When an O atom (bonded to 2 Ga and 1 Zn; 3.61 Å from the defect) at an O vacancy (charge 0; the missing O was bonded to 2 Ga and 1 Zn; nearest metals Ga at 1.4 Å, Ga at 1.7 Å, Zn at 2.3 Å, Ga at 3.1 Å and Ga at 3.1 Å) in gallium zinc oxide (amorphous, 2 Ga per 1 Zn) is calculated with r²SCAN (remark: not checked against measurements; a learned potential made the glass; with the core hole its sign may differ), the initial-state O 1s binding-energy shift (relative to its element's mean in the defect-free film) is 0.35 eV and the initial-state O 1s binding-energy shift (relative to the same atom without the defect) is 0.09 eV.
We ran RPBE on diffusion of the N vacancy along the Σ7 (321)[-111] symmetric tilt grain boundary in rock-salt TiN (remark: not checked against measurements) and found that its segregation energy from the same defect in bulk TiN (negative if bound) is -0.30 eV.
We ran HSE on Sc_Hf–La_Zr in hafnium zirconate [#7] (polar orthorhombic phase, Hf and Zr in alternate (001) planes, charge -1, spin 1/2, about C1 symmetry, nucleus: La with 8 O at 2.30 to 2.93 Å, part of the defect, 2.31 Å from the atom with the most spin) (remark: this charge is never the stable one) and found that its net spin on the atom (in its Voronoi cell) is 0.032 electrons, its net s spin on the atom (in its PAW sphere) is 0.004 electrons, its net p spin on the atom (in its PAW sphere) is 0.019 electrons, its net d spin on the atom (in its PAW sphere) is 0.008 electrons and its net f spin on the atom (in its PAW sphere) is 0.005 electrons.
We ran HSE06 on r2SCAN geometries on an O atom (bonded to 2 In and 1 Ga; 3.02 Å from the defect) at an O vacancy holding one H (charge -1; as H on metal; the missing O was bonded to 3 In and 1 Ga; nearest metals Ga at 1.5 Å, In at 2.4 Å, In at 2.4 Å, In at 2.5 Å and Ga at 3.6 Å) in indium gallium oxide (amorphous, 1 In per 1 Ga) (remark: such values missed their lab check; a learned potential made the glass; it may ionize in a larger cell; metals trap two of the electrons, and in HSE06 such forms are almost never as stable as charge +1) and found that its quadrupole coupling C_Q of ¹⁷O is 1.99 MHz.